LDA gives WTi (#25) (remark: doubtful: the average over energy may be far from the value at the Fermi level itself, and can even change the other way) a density of states N(E) averaged over approximately EF ± 0.2 eV of 0.936 states/eV per atom.
r2SCAN predicts that Au2SiSe3 (Imm2) has a crystal density of 7.465 g/cm3, an average nearest-neighbor distance of 2.392 Å, a cell parameter a of 4.074 Å, a unit-cell parameter b of 11.99 Å, a c of 6.002 Å and a mean Au-site bond distance (CN = 4) of 2.638 Å.